Task: estimate the HSE result for V_O^{×} (site 3 of 3) in EuMoO4Cl (space group C2/m) (simulation box of 28 atoms) (remark: doubtful).
Answer: theoretical widest gap near the Fermi level 2.092 eV

Q: What does GGA-PBEsol give for the (100) surface of ordered Zr0.5Ti1.5Ge (space group I4mm) (3.7 Å thick film)?
A: The surface energy is 2.16 J/m².

Task: estimate the HSE result for O_i^{×} in Sr2CrNbO6 (space group C2/m) (30-atom simulation cell, with respect to the elemental phases) (remark: not the ground state; doubtful: it includes the strain energy of another functional's geometry).
Answer: formation energy 1.78 eV

Task: estimate the DFT-LDA result for the (010) surface of Bi2InS4I (space group C2/m) (5.9 Å thick film).
Answer: electron affinity 4.39 eV

Task: estimate the HSE result for the (001) surface of Pd6Au5Al (space group Immm) (12.4 Å thick film) (remark: doubtful: it includes the strain energy of another functional's geometry).
Answer: surface energy 1.09 J/m²

Q: What does r²SCAN give for Ti_Cd in NaCl-type CdS (substitution level 1/27)?
A: The lattice constant a is 5.446 Å, the mean distance from the doped site to its 6 nearest neighbours is 2.580 Å and the change in volume per atom is -0.419 %.

Task: estimate the N12 result for Cs4TlCl5 (space group I4) (remark: doubtful: it includes the strain energy of another functional's geometry).
Answer: formation energy -1.72 eV per atom

Q: What does HSEsol give for Rb2Sb2Al2O7 (space group P-3m1)?
A: The theoretical band gap is 4.54 eV.

Q: What does GGA-PBEsol give for Nb_V in VNi2Si3 (space group P-4m2) (substitution level 1/4)?
A: The density of states within about 0.4 eV of the Fermi level is 0.605 states/eV per atom.

Q: What does MACE-MPA-0 (machine-learned potential) give for μ-phase Ta6Ni7?
A: The bulk modulus is 201 GPa.

Q: What does r2SCAN+SOC give for In_Ga in V2RhGa (space group I4/mmm) (substitution level 1/8)?
A: The density of states within about 0.4 eV of the Fermi level is 0.687 states/eV per atom.

Q: What does optB88-vdW give for the (11-20) surface of K2AgCoH6 (space group P-3m1) (11.2 Å thick film)?
A: The ionization potential is 3.49 eV.

Task: estimate the rev-vdW-DF2 result for Cu substituting for Ag in AgSn5 (space group Fmmm) (1 in 4).
Answer: density of states within about 0.4 eV of the Fermi level 0.429 states/eV per atom

Q: What does SevenNet-0 (machine-learned potential) give for V_La^{×} in LaScAl2 (space group Fm-3m) (32-atom simulation cell, with respect to the elemental phases)?
A: The formation energy is 0.59 eV.

Task: estimate the DFT-LDA result for a (010) slab of MgIn3Sn2 (thickness t ≈ 14 Å (ordered-cell indices), Sb substitution at the outermost Sn sites).
Answer: work function 4.25 eV

Task: estimate the DFT-LDA result for a K dopant on a Rb site in RbNbOBr₄ (space group C2) (1 in 4).
Answer: theoretical widest gap near the Fermi level 1.707 eV and theoretical gap between filled and empty levels 1.707 eV

Q: What does HSE give for HgMg2S2Te (space group P3m1)?
A: The hole mass (harmonic mean over directions) is 0.274 m_e.

Q: What does HSE give for Br_I in cubic antiperovskite K3OI (substitution level 1/7)?
A: The theoretical widest gap near the Fermi level is 2.360 eV and the theoretical gap between filled and empty levels is 2.360 eV.

Task: estimate the GGA-PBEsol result for Ti_Mg in MgC2 (space group P42/mnm) (substitution level 1/16).
Answer: net spin moment of the cell 1.926 μB and largest spin moment on one atom 0.957 μB

Task: estimate the r2SCAN+D3(BJ) result for a two-dimensional crystal of ZrS2I2 (space group P-1) (1L).
Answer: electron affinity 4.56 eV

Task: estimate the PET-MAD-S 1.6 (machine-learned potential) result for Al2PN (space group Cm).
Answer: elastic Debye temperature 694.8 K

Q: What does GGA-PBEsol give for Cu8Sn3 (space group C2/m)?
A: The formation energy is 0.05 eV per atom.

Q: What does r²SCAN give for B_i^{×} in CaPd2Zn2 (space group I4/mmm) (simulation box of 30 atoms)?
A: The largest shift of a host atom is 0.385 Å.

Task: estimate the r²SCAN result for Sr2In3GaO8 (space group R-3m).
Answer: volume 14.4 Å³ per atom

Q: What does r²SCAN give for Ta_Al in MnAl (space group Pm-3m) (substitution level 1/16) (remark: doubtful)?
A: The net spin moment of the cell is 50.59 μB.

Task: estimate the PET-OMat-S+D3(BJ) (machine-learned potential) result for a neutral H interstitial in In4Se3S (space group P3m1) (32-atom cell, from the pure elements).
Answer: formation energy 1.04 eV

Task: estimate the PET-MAD-S 1.6 (machine-learned potential) result for Br substituting for Te (8-fold site) in Ni6SbTe2 (space group I4mm) (1 in 8).
Answer: substitution energy 1.19 eV

Q: What does r²SCAN give for Ga_Si^{×} (site 2 of 2) in CuGaSi2O6 (space group R3) (simulation box of 40 atoms)?
A: The theoretical widest gap near the Fermi level is 1.211 eV and the theoretical gap between filled and empty levels is 0.000 eV.

Task: estimate the r²SCAN result for RbCsAu4AsP (space group F222).
Answer: lattice constant a 8.553 Å, lattice constant b 8.559 Å, lattice constant c 14.75 Å, density 6.841 g/cm³, mean distance to the nearest neighbour 2.723 Å and mean distance from P to its 4 nearest neighbours 2.327 Å

Q: What does r²SCAN give for Ta_Nb in NbRh4Al5 (space group P4/mmm) (substitution level 1/4)?
A: The substitution energy is 0.21 eV.

Q: What does r²SCAN give for the (100) surface of LaNiCuSi2 (space group P4/nmm) (6.1 Å film)?
A: The density of states within about 0.2 eV of the Fermi level is 0.631 states/eV per atom.

Task: estimate the HSE result for the (010) surface of SrMg5In6 (space group Cmmm) (14.2 Å film) (remark: doubtful: it includes the strain energy of another functional's geometry).
Answer: surface energy 0.68 J/m²